Relaxed structures from a DFT study of interstitial H near the interface of nitrided SiO2 on Si0.75Ge0.25(110) strained to Si

They can include metastable forms and reference structures, such as a clean host or a free molecule. Learned potentials proposed many of the starting structures, and made any amorphous part.

A periodic cell (Ge24H5N8O68Si131, net moment 1 μB), relaxed in HSE06:
236
Lattice="10.8886 0 0 0 11.5491 0 -0.7137 -0.4219 31.6983" pbc="T T T"
Si 1.361 7.779 0.494
Si 2.537 5.651 0.672
Si 7.771 1.774 0.863
Si 7.973 5.512 0.925
Si 6.711 7.494 0.907
Si 2.829 9.542 0.877
Si 6.565 11.338 0.925
Si 7.982 9.454 1.026
Si 1.263 11.35 0.987
Si 2.357 1.893 1.072
Si 6.527 3.698 1.147
Si 1.087 3.866 1.096
Ge 10.815 7.607 2.555
Si 9.342 1.784 2.696
Si 3.796 5.724 2.731
Si 9.335 5.699 2.821
Si 3.802 1.746 2.928
Si 10.613 3.761 2.943
Ge 5.324 7.538 2.862
Si 3.978 9.504 2.885
Si 9.373 9.511 2.892
Si 5.243 11.433 2.87
Si 10.736 11.419 2.88
Ge 5.115 3.745 3.002
Si 1.151 7.568 4.649
Si 7.987 1.808 4.654
Si 2.514 5.675 4.708
Si 6.661 3.742 4.816
Si 1.161 3.76 4.793
Si 8.003 5.682 4.777
Ge 2.534 9.499 4.788
Ge 7.989 9.505 4.839
Si 1.106 11.411 4.847
Si 6.621 11.473 4.768
Ge 2.484 1.785 4.883
Si 6.624 7.553 4.854
Si 3.937 5.633 6.621
Si 10.683 7.601 6.566
Ge 9.288 1.787 6.684
Si 5.329 3.746 6.737
Si 9.337 5.695 6.71
Si 5.249 7.581 6.75
Si 3.95 9.532 6.727
Si 5.324 11.427 6.735
Ge 3.927 1.815 6.833
Ge 10.71 3.758 6.757
Si 9.329 9.495 6.811
Si 10.668 11.396 6.76
Si 1.409 7.61 8.216
Ge 2.589 5.608 8.592
Si 2.607 9.534 8.637
Si 7.95 1.798 8.685
Si 1.152 3.712 8.729
Si 6.608 3.72 8.69
Ge 7.966 5.682 8.675
Si 6.567 7.611 8.705
Si 7.97 9.494 8.737
Ge 1.146 11.423 8.714
Si 6.621 11.418 8.703
Si 2.52 1.823 8.771
H 0.487 7.631 9.622
Si 9.303 1.791 10.621
Ge 5.22 3.738 10.642
Si 3.871 5.702 10.602
Si 5.232 7.595 10.641
Si 3.831 9.46 10.647
Si -0.224 -0.125 10.683
Ge 5.213 -0.135 10.673
Si 3.824 1.805 10.707
Si -0.187 3.683 10.656
Ge 9.301 5.616 10.713
Si 9.25 9.557 10.716
Si 10.496 7.63 10.971
Si 7.927 1.792 12.543
Ge 2.469 5.672 12.537
Si 1.156 -0.127 12.589
Si 1.134 3.686 12.59
Si 6.554 3.671 12.614
Si 6.527 7.599 12.598
Si 2.513 9.516 12.6
Si 6.537 -0.074 12.683
Si 2.514 1.78 12.664
Ge 7.881 5.641 12.684
Si 1.115 7.634 12.716
Ge 7.908 9.535 12.689
Ge 9.264 1.799 14.513
Si -0.254 3.743 14.475
Si 5.197 3.653 14.507
Ge 3.909 5.652 14.504
Si 5.235 7.645 14.541
Si 3.878 9.558 14.531
Ge -0.191 -0.153 14.561
Si 3.824 1.761 14.645
Si 9.319 5.664 14.594
Si -0.242 7.596 14.619
Si 5.254 -0.108 14.668
Si 9.291 9.495 14.651
Si 1.081 3.728 16.367
Si 6.512 3.69 16.414
Si 2.475 5.594 16.387
Si 6.646 7.666 16.425
Si 2.39 1.816 16.531
Ge 7.907 1.784 16.54
Ge 7.887 5.641 16.524
Ge 1.262 7.622 16.466
Si 2.566 9.599 16.47
Si 1.084 -0.134 16.576
Si 6.559 -0.199 16.684
Si 8.05 9.521 16.656
Si 3.903 5.641 18.193
Si 5.2 7.565 18.216
Si 5.189 3.716 18.315
Si -0.184 3.782 18.31
Si 9.417 5.711 18.339
Si 9.323 1.874 18.45
Si -0.029 7.515 18.412
Si -0.268 -0.065 18.546
Si 3.724 1.786 18.456
Si 3.782 9.383 18.47
Si 5.05 -0.103 18.564
Si 9.457 9.392 18.621
O 0.929 3.978 19.525
O 6.312 4.004 19.521
H 8.466 1.932 19.664
O 3.179 5.858 19.654
O 5.951 7.451 19.672
O 2.723 8.905 19.654
O 0.705 0.241 19.836
O 9.045 5.936 19.952
N 0.632 7.098 20.01
O 8.605 9.058 19.996
O 5.607 0.413 20.08
N 3.144 1.424 20.114
Si 1.843 8.075 20.76
Si 1.649 1.057 20.853
Si 4.602 1.297 21.049
Si 10.266 6.348 20.98
Si 1.037 3.923 21.147
Si 5.984 4.044 21.116
Si 3.433 5.694 21.247
O 4.938 2.852 21.331
Si 5.904 7.142 21.251
O 0.888 2.35 21.499
N 5.177 5.556 21.528
Si 8.525 8.474 21.512
O 1.106 9.247 21.611
O 2.5 4.435 21.662
O 7.404 7.336 21.741
N -0.231 4.889 21.826
O 7.319 3.572 21.918
N 2.816 7.171 21.915
O 9.814 7.583 21.938
O 2.006 0.122 22.106
O 5.124 8.31 22.066
O 8.282 9.774 22.413
O 4.673 0.665 22.525
O 8.23 0.92 22.541
Si 1.713 10.232 22.73
Si 7.796 2.439 23.002
Si 3.806 8.139 22.986
O 3.081 9.553 23.262
Si 10.006 4.504 23.388
Si 8.041 11.046 23.352
O 9.167 3.106 23.572
Si 5.511 0.775 23.905
O 6.474 2.122 23.946
O 8.987 5.655 23.878
O 0.671 10.438 23.908
O 6.537 11.067 23.959
O 0.475 4.461 24.282
O 4.25 7.589 24.445
O 9.064 10.89 24.581
O 6.76 6.851 24.739
O 4.417 0.691 25.103
Si -0.333 10.631 25.123
Si 8.164 6.164 25.179
Si 5.339 7 25.493
Si 0.93 5.183 25.645
O 0.793 6.816 25.599
O 4.813 5.55 25.908
O 9.054 7.303 25.893
O 0.066 0.403 25.971
O -0.203 9.304 26.045
O 2.399 4.641 26.055
H 7.88 5.044 26.084
Si -0.357 7.724 26.353
Si 4.152 -0.05 26.517
O 4.989 10.142 26.523
O -0.225 4.756 26.696
Si 3.834 4.705 26.836
O 5.557 7.761 26.917
O 2.63 11.078 26.925
O 4.664 3.325 27.054
Si -0.413 0.802 27.461
O 8.989 0.163 27.608
Si 5.637 9.196 27.646
O 4.735 0.848 27.712
O -0.422 2.381 27.712
O -0.245 7.466 27.945
O 7.16 9.688 27.867
Si -0.167 3.929 28.064
Si 4.86 2.325 28.313
O 3.582 5.344 28.305
Si 1.921 10.742 28.356
O 0.636 0.147 28.513
O 1.519 9.197 28.601
Si 8.219 10.672 28.573
O 1.286 4.168 28.703
O 9.631 4.54 29.086
O 4.827 9.229 29.076
O 6.214 2.302 29.195
Si 0.72 7.891 29.161
O 9.356 9.742 29.238
O 3.652 2.724 29.289
Si 2.334 5.225 29.339
O 1.774 6.72 29.463
O 2.985 11.057 29.551
O 7.454 0.008 29.684
O 8.611 2.401 29.997
Si 7.271 1.538 30.186
Si 4.021 10.014 30.26
Si 9.149 3.846 30.46
H 2.708 0.989 30.724
N -0.079 8.043 30.691
Si 3.441 3.11 30.842
Si 9.696 9.352 30.762
N 2.666 4.659 30.924
O 8.101 4.811 31.218
O 5 10.884 31.199
O 3.143 9.074 31.253
N 2.623 1.744 31.396
O -0.496 3.511 31.406
H 5.103 7.117 31.415
O 4.886 3.34 31.502
O 8.312 8.941 31.458
O -0.544 10.666 31.466

A periodic cell (Ge24H5N8O68Si131, net moment 1 μB), relaxed in HSE06:
236
Lattice="10.8886 0 0 0 11.5491 0 -0.7137 -0.4219 31.6983" pbc="T T T"
Si 1.352 7.777 0.519
Si 2.52 5.645 0.678
Si 7.753 1.77 0.872
Si 7.961 5.512 0.926
Si 6.696 7.493 0.912
Si 2.815 9.542 0.889
Si 6.548 11.334 0.935
Si 7.968 9.451 1.034
Si 1.246 11.35 1.001
Si 2.34 1.891 1.075
Si 1.067 3.861 1.1
Si 6.512 3.698 1.152
Ge 10.798 7.607 2.611
Si 9.314 1.779 2.714
Si 3.778 5.726 2.73
Si 9.319 5.696 2.827
Si 3.786 1.747 2.93
Si 10.592 3.754 2.949
Ge 5.309 7.537 2.867
Si 3.958 9.5 2.901
Si 9.352 9.513 2.904
Si 5.221 11.431 2.878
Si 10.718 11.42 2.893
Ge 5.098 3.747 3.007
Si 7.951 1.802 4.674
Si 2.494 5.678 4.702
Si 1.129 7.571 4.721
Si 6.634 3.748 4.83
Si 1.147 3.757 4.797
Si 7.987 5.681 4.782
Ge 2.516 9.498 4.806
Ge 7.964 9.507 4.843
Si 6.582 11.461 4.786
Ge 2.473 1.785 4.886
Si 6.605 7.55 4.858
Si 1.09 11.415 4.858
Si 3.903 5.646 6.617
Ge 9.266 1.794 6.693
Si 5.296 3.758 6.748
Si 9.329 5.7 6.705
Si 10.673 7.612 6.68
Ge 3.917 1.812 6.835
Ge 10.695 3.757 6.756
Si 5.237 7.581 6.759
Si 3.903 9.508 6.765
Si 9.312 9.509 6.801
Si 5.287 11.407 6.763
Si 10.658 11.402 6.775
Ge 2.498 5.62 8.545
Si 1.143 7.587 8.611
Si 6.614 -0.116 8.711
Si 7.927 1.819 8.694
Si 1.148 3.678 8.718
Si 6.572 3.752 8.7
Ge 7.972 5.677 8.666
Si 6.599 7.621 8.689
Si 2.556 9.458 8.691
Si 7.98 9.517 8.733
Ge 1.16 11.405 8.719
Si 2.523 1.806 8.772
Si 9.306 1.798 10.614
Si -0.181 3.683 10.648
Ge 5.17 3.824 10.645
Si 3.686 5.984 10.596
H 2.719 7.255 10.597
Si -0.135 7.616 10.615
Si 5.32 7.651 10.642
Si 3.872 9.484 10.646
Si -0.217 -0.123 10.673
Ge 5.22 -0.092 10.675
Si 3.827 1.854 10.709
Ge 9.377 5.669 10.658
Si 9.342 9.5 10.659
Si 7.93 1.814 12.524
Si 1.178 -0.15 12.573
Si 1.134 3.651 12.593
Si 6.573 3.724 12.579
Ge 2.463 5.626 12.627
Ge 7.954 5.668 12.644
Si 1.124 7.61 12.612
Si 6.584 7.61 12.601
Si 2.541 9.486 12.589
Ge 7.983 9.528 12.643
Si 6.584 -0.08 12.653
Si 2.525 1.762 12.662
Ge -0.171 -0.145 14.543
Ge 9.27 1.807 14.5
Si -0.242 3.743 14.477
Si 5.245 3.657 14.498
Ge 3.952 5.644 14.536
Si -0.229 7.611 14.543
Si 5.265 7.648 14.531
Si 3.901 9.558 14.519
Si 5.296 -0.12 14.644
Si 3.869 1.758 14.62
Si 9.345 5.673 14.581
Si 9.31 9.507 14.638
Si 1.112 3.723 16.355
Si 6.543 3.685 16.413
Si 2.491 5.598 16.391
Ge 1.272 7.626 16.407
Si 6.666 7.666 16.421
Si 2.43 1.815 16.512
Ge 7.93 1.777 16.536
Ge 7.91 5.642 16.507
Si 2.585 9.6 16.453
Si 1.109 -0.126 16.558
Si 8.069 9.522 16.642
Si 6.577 -0.202 16.677
Si 3.917 5.644 18.191
Si 5.215 7.567 18.21
Si 5.208 3.718 18.307
Si -0.156 3.78 18.296
Si 9.444 5.71 18.316
Si 3.745 1.787 18.45
Si 9.351 1.873 18.441
Si -0.008 7.518 18.378
Si -0.242 -0.064 18.533
Si 3.797 9.386 18.456
Si 5.067 -0.104 18.558
Si 9.48 9.393 18.601
O 0.949 3.983 19.517
O 6.326 4.01 19.517
O 2.741 8.909 19.644
H 8.495 1.933 19.657
O 3.197 5.855 19.654
O 5.954 7.457 19.672
O 0.725 0.235 19.827
O 9.068 5.936 19.928
N 0.652 7.104 19.984
O 8.625 9.057 19.974
O 5.622 0.407 20.078
N 3.159 1.42 20.108
Si 1.859 8.079 20.746
Si 1.663 1.056 20.846
Si 4.616 1.294 21.043
Si 10.286 6.351 20.956
Si 1.052 3.925 21.14
Si 5.997 4.044 21.111
Si 3.447 5.694 21.246
Si 5.918 7.142 21.25
O 4.952 2.85 21.322
O 0.901 2.351 21.486
N 5.192 5.555 21.528
Si 8.541 8.475 21.491
O 1.121 9.248 21.601
O 2.512 4.436 21.661
O 7.423 7.336 21.726
N -0.218 4.894 21.813
O 7.329 3.57 21.914
N 2.83 7.175 21.906
O 9.833 7.586 21.914
O 2.009 0.125 22.106
O 5.143 8.306 22.075
O 8.293 9.777 22.39
O 4.681 0.666 22.523
O 8.244 0.921 22.537
Si 1.723 10.23 22.725
Si 7.807 2.438 22.999
Si 3.817 8.139 22.983
O 3.095 9.556 23.253
Si 8.052 11.042 23.339
Si 10.013 4.513 23.375
O 9.178 3.113 23.564
Si 5.521 0.77 23.902
O 6.486 2.118 23.944
O 8.99 5.664 23.864
O 0.685 10.424 23.911
O 6.548 11.062 23.948
O 0.478 4.474 24.275
O 4.25 7.588 24.446
O 9.073 10.874 24.568
O 6.757 6.845 24.742
O 4.428 0.68 25.102
Si -0.327 10.62 25.119
Si 8.165 6.158 25.171
Si 5.336 6.997 25.495
Si 0.926 5.178 25.649
O 0.793 6.812 25.619
O 4.803 5.549 25.913
O 9.052 7.293 25.895
O 0.061 0.395 25.968
O -0.205 9.297 26.049
O 2.392 4.631 26.061
H 7.885 5.028 26.064
Si -0.363 7.719 26.363
Si 4.152 -0.057 26.517
O 4.998 10.141 26.533
O -0.234 4.741 26.691
Si 3.826 4.703 26.843
O 5.551 7.756 26.922
O 2.63 11.059 26.924
O 4.662 3.328 27.065
Si -0.419 0.791 27.458
O 8.985 0.148 27.608
O 4.719 0.849 27.713
O -0.434 2.37 27.713
Si 5.633 9.188 27.656
O 7.157 9.673 27.884
O -0.262 7.465 27.958
Si -0.18 3.919 28.062
Si 4.849 2.322 28.32
O 3.565 5.343 28.311
Si 1.917 10.731 28.357
O 0.634 0.139 28.508
O 1.508 9.189 28.614
Si 8.216 10.663 28.581
O 1.27 4.162 28.706
O 9.613 4.531 29.08
O 4.817 9.22 29.083
O 6.201 2.292 29.206
Si 0.704 7.887 29.176
O 3.64 2.722 29.295
Si 2.317 5.219 29.344
O 9.354 9.738 29.251
O 1.755 6.713 29.475
O 2.978 11.051 29.553
O 7.45 0.003 29.689
O 8.599 2.397 30.008
Si 7.261 1.531 30.195
Si 4.01 10.008 30.267
Si 9.135 3.845 30.459
H 2.695 0.984 30.727
N -0.092 8.037 30.712
Si 3.426 3.106 30.848
Si 9.684 9.348 30.776
N 2.647 4.653 30.929
O 8.086 4.812 31.217
O 4.99 10.878 31.204
O 3.13 9.075 31.266
N 2.609 1.738 31.4
O -0.509 3.519 31.407
H 5.091 7.118 31.419
O 4.87 3.339 31.509
O 8.298 8.937 31.467
O -0.56 10.663 31.481

A periodic cell (Ge24H5N8O68Si131, charge -1), relaxed in HSE06:
236
Lattice="10.8886 0 0 0 11.5491 0 -0.7137 -0.4219 31.6983" pbc="T T T"
Si 1.349 7.777 0.528
Si 2.518 5.646 0.692
Si 7.752 1.77 0.877
Si 7.964 5.511 0.934
Si 6.699 7.492 0.917
Si 2.816 9.542 0.893
Si 6.546 11.333 0.941
Si 7.97 9.452 1.042
Si 1.248 11.351 1.005
Si 2.347 1.89 1.085
Si 1.068 3.858 1.108
Si 6.511 3.7 1.157
Ge 10.798 7.607 2.611
Si 9.316 1.781 2.719
Si 3.778 5.724 2.747
Si 9.317 5.697 2.834
Si 3.786 1.745 2.941
Ge 5.311 7.535 2.871
Si 3.96 9.499 2.901
Si 9.352 9.513 2.911
Si 5.225 11.429 2.885
Si 10.719 11.419 2.894
Ge 5.099 3.745 3.012
Si 10.593 3.758 2.955
Si 7.956 1.808 4.681
Si 2.497 5.674 4.726
Si 1.134 7.568 4.714
Si 6.631 3.749 4.837
Si 1.141 3.759 4.808
Si 7.984 5.679 4.789
Ge 2.522 9.496 4.809
Si 6.593 11.463 4.791
Ge 2.466 1.786 4.895
Si 6.605 7.55 4.865
Ge 7.971 9.502 4.858
Si 1.091 11.408 4.859
Ge 9.281 1.789 6.694
Si 3.9 5.651 6.653
Si 9.308 5.692 6.723
Si 10.675 7.584 6.663
Ge 3.913 1.823 6.842
Si 5.301 3.767 6.763
Ge 10.699 3.764 6.776
Si 5.231 7.585 6.761
Si 3.907 9.52 6.771
Si 9.319 9.49 6.822
Si 5.283 11.419 6.755
Si 10.658 11.396 6.772
Ge 2.53 5.641 8.623
Si 1.165 7.586 8.566
Si 7.941 1.806 8.691
Si 1.148 3.706 8.748
Si 6.614 3.735 8.694
Ge 7.994 5.68 8.72
Si 6.569 7.595 8.702
Si 2.535 9.476 8.686
Si 7.94 9.501 8.732
Ge 1.147 11.42 8.718
Si 6.609 11.428 8.699
Si 2.511 1.82 8.774
Si 9.32 1.833 10.612
Ge 5.229 3.739 10.641
Si -0.224 3.754 10.645
Si 3.878 5.699 10.597
Si 5.238 7.597 10.638
Si 0.076 7.974 10.616
H 1.058 9.281 10.603
Si 3.836 9.462 10.645
Si -0.24 -0.099 10.667
Ge 5.219 -0.139 10.673
Si 3.834 1.805 10.704
Ge 9.498 5.862 10.657
Si 9.27 9.563 10.662
Si 7.942 1.802 12.524
Ge 2.486 5.654 12.54
Si 1.167 -0.142 12.562
Si 1.135 3.681 12.557
Si 6.609 3.708 12.583
Ge 7.972 5.668 12.584
Si 6.551 7.582 12.586
Si 2.526 9.501 12.596
Ge 7.937 9.509 12.646
Si 6.578 -0.084 12.66
Si 2.512 1.775 12.652
Si 1.14 7.612 12.661
Ge -0.172 -0.152 14.536
Ge 9.284 1.802 14.492
Si -0.237 3.749 14.454
Si 5.242 3.666 14.478
Ge 3.939 5.65 14.493
Si 5.255 7.649 14.526
Si 3.906 9.569 14.514
Si 5.29 -0.107 14.647
Si 3.862 1.769 14.609
Si 9.321 5.662 14.559
Si -0.232 7.58 14.563
Si 9.313 9.489 14.618
Si 1.104 3.727 16.342
Si 6.534 3.688 16.399
Si 2.496 5.594 16.366
Ge 1.277 7.622 16.414
Si 6.663 7.665 16.41
Si 2.588 9.599 16.449
Si 2.422 1.817 16.5
Ge 7.933 1.787 16.523
Ge 7.905 5.641 16.5
Si 1.109 -0.132 16.551
Si 8.071 9.519 16.625
Si 6.586 -0.194 16.667
Si 3.917 5.643 18.174
Si 5.213 7.568 18.198
Si 5.203 3.716 18.295
Si -0.159 3.783 18.285
Si 9.438 5.71 18.308
Si 3.741 1.783 18.436
Si 9.35 1.876 18.43
Si -0.009 7.516 18.374
Si 3.796 9.386 18.449
Si -0.243 -0.064 18.521
Si 5.072 -0.103 18.546
Si 9.476 9.393 18.588
O 0.945 3.985 19.513
O 6.321 4.001 19.512
O 3.195 5.857 19.642
H 8.502 1.934 19.653
O 5.95 7.457 19.666
O 2.747 8.915 19.652
O 0.715 0.234 19.829
O 9.067 5.934 19.927
N 0.65 7.105 19.985
O 8.624 9.057 19.969
O 5.621 0.408 20.074
N 3.156 1.419 20.102
Si 1.858 8.079 20.74
Si 1.66 1.055 20.838
Si 4.612 1.293 21.034
Si 10.284 6.351 20.951
Si 1.05 3.924 21.131
Si 5.991 4.041 21.102
Si 3.444 5.694 21.232
Si 5.916 7.14 21.239
O 4.949 2.847 21.328
O 0.902 2.352 21.485
N 5.188 5.554 21.521
Si 8.539 8.472 21.481
O 1.118 9.244 21.603
O 2.51 4.438 21.654
O 7.419 7.335 21.721
N -0.217 4.894 21.814
O 7.324 3.572 21.911
N 2.828 7.173 21.901
O 9.828 7.583 21.913
O 2.005 0.126 22.103
O 5.145 8.302 22.073
O 8.291 9.773 22.386
O 4.678 0.663 22.516
O 8.241 0.92 22.53
Si 1.724 10.23 22.719
Si 7.803 2.438 22.99
Si 3.815 8.137 22.975
O 3.096 9.555 23.248
Si 8.05 11.04 23.329
Si 10.011 4.512 23.369
O 9.174 3.111 23.559
Si 5.519 0.768 23.892
O 6.484 2.115 23.938
O 8.987 5.66 23.865
O 0.692 10.423 23.912
O 6.548 11.06 23.943
O 0.471 4.47 24.28
O 4.246 7.589 24.442
O 9.074 10.877 24.558
O 6.753 6.841 24.741
O 4.428 0.678 25.097
Si -0.328 10.62 25.113
Si 8.161 6.154 25.169
Si 5.331 6.998 25.492
O 0.786 6.81 25.622
Si 0.92 5.177 25.652
O 4.797 5.553 25.915
O 9.046 7.29 25.896
O 0.058 0.394 25.966
O -0.213 9.296 26.044
O 2.388 4.633 26.062
H 7.881 5.025 26.063
Si -0.369 7.718 26.365
Si 4.151 -0.056 26.514
O 5.005 10.147 26.534
O -0.236 4.74 26.698
Si 3.822 4.706 26.847
O 5.549 7.76 26.917
O 2.631 11.053 26.919
O 4.66 3.332 27.067
Si -0.42 0.788 27.457
O 8.985 0.145 27.607
O 4.709 0.856 27.709
O -0.433 2.367 27.712
Si 5.635 9.189 27.657
O 7.16 9.669 27.886
O -0.269 7.47 27.959
Si -0.179 3.916 28.069
Si 4.846 2.325 28.324
O 3.562 5.345 28.314
Si 1.919 10.726 28.355
O 0.637 0.137 28.503
O 1.507 9.186 28.608
Si 8.216 10.663 28.585
O 1.274 4.156 28.706
O 9.617 4.526 29.088
O 4.817 9.219 29.082
O 6.199 2.289 29.203
Si 0.698 7.887 29.179
O 3.638 2.728 29.298
O 9.355 9.739 29.253
Si 2.315 5.217 29.351
O 1.748 6.709 29.467
O 2.981 11.048 29.547
O 7.446 0.004 29.685
O 8.595 2.395 30.003
Si 7.256 1.53 30.202
Si 4.01 10.005 30.27
Si 9.137 3.838 30.468
H 2.698 0.988 30.731
N -0.093 8.038 30.712
Si 9.687 9.351 30.781
Si 3.428 3.109 30.855
N 2.646 4.655 30.934
O 8.091 4.806 31.222
O 4.991 10.874 31.204
O 3.123 9.072 31.259
N 2.612 1.741 31.404
O -0.504 3.502 31.407
H 5.1 7.118 31.417
O 4.874 3.345 31.507
O 8.298 8.947 31.468
O -0.551 10.668 31.473

A periodic cell (Ge24H5N8O68Si131, net moment 1 μB), relaxed in HSE06:
236
Lattice="10.8886 0 0 0 11.5491 0 -0.7137 -0.4219 31.6983" pbc="T T T"
Si 1.353 7.779 0.516
Si 2.52 5.647 0.682
Si 7.754 1.772 0.87
Si 7.961 5.513 0.925
Si 6.697 7.494 0.909
Si 2.817 9.545 0.886
Si 6.55 11.337 0.933
Si 7.969 9.453 1.033
Si 1.247 11.352 0.998
Si 2.342 1.892 1.074
Si 1.069 3.863 1.1
Si 6.513 3.699 1.153
Ge 10.799 7.609 2.602
Si 9.314 1.783 2.712
Si 3.779 5.726 2.739
Si 9.319 5.698 2.825
Si 3.786 1.747 2.931
Si 10.593 3.758 2.949
Ge 5.31 7.537 2.864
Si 3.963 9.502 2.895
Si 9.353 9.515 2.903
Si 5.226 11.432 2.877
Si 10.719 11.423 2.891
Ge 5.098 3.746 3.007
Si 7.953 1.81 4.674
Si 2.497 5.676 4.717
Si 1.136 7.571 4.705
Si 1.143 3.76 4.799
Si 6.628 3.752 4.833
Si 7.983 5.681 4.777
Ge 2.521 9.5 4.798
Ge 7.97 9.506 4.846
Si 6.591 11.465 4.784
Ge 2.469 1.789 4.886
Si 6.606 7.552 4.855
Si 1.093 11.412 4.855
Si 3.895 5.659 6.647
Ge 9.28 1.786 6.686
Si 9.32 5.692 6.702
Si 10.673 7.593 6.653
Ge 3.914 1.822 6.834
Si 5.297 3.771 6.76
Ge 10.7 3.758 6.764
Si 5.234 7.587 6.752
Si 3.911 9.52 6.755
Si 9.315 9.495 6.81
Si 5.286 11.422 6.751
Si 10.659 11.395 6.767
Ge 2.533 5.645 8.627
Si 1.155 7.587 8.566
Si 7.945 1.806 8.683
Si 1.161 3.702 8.726
Si 6.61 3.731 8.694
Ge 7.973 5.696 8.673
Si 6.56 7.616 8.701
Si 2.544 9.472 8.666
Si 7.945 9.511 8.723
Ge 1.149 11.414 8.715
Si 6.605 11.432 8.699
Si 2.52 1.813 8.772
Si 9.31 1.82 10.612
Si -0.175 3.706 10.646
Ge 5.232 3.74 10.642
Si 3.88 5.698 10.597
Si 5.234 7.597 10.639
Si -0.062 7.801 10.611
H 1.006 9.016 10.637
Si 3.827 9.46 10.645
Si -0.234 -0.106 10.671
Ge 5.214 -0.139 10.673
Si 3.835 1.807 10.705
Ge 9.403 5.709 10.659
Si 9.272 9.552 10.659
Si 7.946 1.802 12.532
Ge 2.493 5.656 12.538
Si 1.166 -0.142 12.573
Si 1.148 3.679 12.58
Si 6.607 3.705 12.584
Ge 7.952 5.685 12.636
Si 6.543 7.605 12.587
Si 2.529 9.499 12.613
Si 6.575 -0.082 12.659
Si 2.522 1.77 12.656
Si 1.132 7.61 12.661
Ge 7.946 9.52 12.652
Ge -0.171 -0.151 14.547
Ge 9.283 1.801 14.502
Si -0.237 3.745 14.465
Si 5.24 3.671 14.482
Ge 3.937 5.658 14.501
Si 5.259 7.653 14.534
Si 3.909 9.57 14.527
Si 3.865 1.77 14.617
Si 9.333 5.664 14.583
Si -0.233 7.59 14.573
Si 9.31 9.495 14.629
Si 5.294 -0.105 14.651
Si 1.106 3.728 16.351
Si 6.532 3.691 16.405
Si 2.496 5.596 16.374
Ge 1.282 7.626 16.422
Si 6.666 7.669 16.419
Si 2.425 1.82 16.508
Ge 7.93 1.789 16.532
Ge 7.903 5.643 16.511
Si 2.589 9.604 16.458
Si 1.11 -0.127 16.558
Si 8.072 9.523 16.636
Si 6.584 -0.194 16.675
Si 3.919 5.645 18.183
Si 5.215 7.569 18.207
Si 5.205 3.718 18.304
Si -0.159 3.784 18.295
Si 9.441 5.713 18.317
Si 3.742 1.787 18.445
Si 9.348 1.879 18.439
Si -0.009 7.52 18.382
Si -0.244 -0.06 18.53
Si 3.799 9.388 18.459
Si 5.071 -0.1 18.555
Si 9.479 9.396 18.6
O 0.947 3.986 19.514
O 6.325 4.007 19.513
O 3.195 5.859 19.644
O 2.742 8.914 19.646
H 8.494 1.937 19.656
O 5.958 7.457 19.667
O 0.721 0.24 19.827
O 9.067 5.939 19.93
N 0.651 7.107 19.987
O 8.625 9.059 19.973
O 5.623 0.412 20.075
N 3.158 1.42 20.104
Si 1.858 8.082 20.746
Si 1.662 1.058 20.844
Si 4.615 1.297 21.041
Si 10.284 6.354 20.958
Si 1.051 3.928 21.137
Si 5.995 4.045 21.106
Si 3.446 5.697 21.237
Si 5.919 7.144 21.245
O 4.949 2.853 21.321
O 0.902 2.354 21.485
N 5.191 5.557 21.521
Si 8.54 8.478 21.49
O 1.119 9.251 21.602
O 2.513 4.44 21.654
O 7.423 7.338 21.725
N -0.218 4.896 21.814
O 7.328 3.572 21.911
N 2.83 7.177 21.902
O 9.831 7.589 21.915
O 2.009 0.128 22.104
O 5.143 8.308 22.068
O 8.291 9.78 22.388
O 4.681 0.668 22.52
O 8.243 0.923 22.535
Si 1.724 10.233 22.724
Si 7.806 2.441 22.996
Si 3.818 8.141 22.979
O 3.097 9.557 23.249
Si 8.051 11.045 23.337
Si 10.013 4.515 23.375
O 9.177 3.115 23.562
Si 5.52 0.773 23.899
O 6.484 2.121 23.941
O 8.991 5.665 23.864
O 0.689 10.427 23.911
O 6.548 11.065 23.947
O 0.478 4.474 24.275
O 4.252 7.59 24.441
O 9.074 10.876 24.565
O 6.758 6.846 24.74
O 4.427 0.684 25.099
Si -0.326 10.623 25.118
Si 8.166 6.16 25.171
Si 5.336 7 25.493
Si 0.927 5.181 25.648
O 0.793 6.814 25.616
O 4.802 5.553 25.911
O 9.052 7.296 25.895
O 0.061 0.399 25.967
O -0.205 9.3 26.047
O 2.393 4.634 26.061
H 7.886 5.03 26.065
Si -0.362 7.721 26.361
Si 4.151 -0.053 26.515
O 4.999 10.147 26.531
O -0.233 4.745 26.692
Si 3.827 4.707 26.843
O 5.551 7.76 26.918
O 2.631 11.062 26.922
O 4.663 3.333 27.064
Si -0.419 0.794 27.457
O 8.986 0.151 27.608
O 4.717 0.854 27.712
O -0.432 2.373 27.713
Si 5.634 9.192 27.653
O 7.158 9.676 27.882
O -0.259 7.467 27.956
Si -0.178 3.922 28.063
Si 4.849 2.326 28.319
O 3.566 5.347 28.311
Si 1.918 10.734 28.354
O 0.634 0.142 28.506
O 1.51 9.192 28.612
Si 8.216 10.666 28.579
O 1.271 4.166 28.707
O 9.615 4.533 29.081
O 4.818 9.224 29.08
O 6.201 2.294 29.204
Si 0.706 7.889 29.174
O 9.353 9.74 29.249
O 3.641 2.728 29.294
Si 2.319 5.222 29.346
O 1.757 6.716 29.476
O 2.979 11.054 29.55
O 7.45 0.005 29.687
O 8.6 2.398 30.005
Si 7.261 1.533 30.193
Si 4.011 10.011 30.264
Si 9.136 3.846 30.459
H 2.696 0.988 30.724
N -0.091 8.04 30.709
Si 3.428 3.109 30.848
Si 9.685 9.35 30.774
N 2.649 4.656 30.931
O 8.086 4.811 31.216
O 4.991 10.88 31.203
O 3.13 9.077 31.261
N 2.611 1.741 31.399
O -0.508 3.519 31.407
H 5.092 7.12 31.416
O 4.871 3.343 31.51
O 8.3 8.939 31.467
O -0.559 10.666 31.478
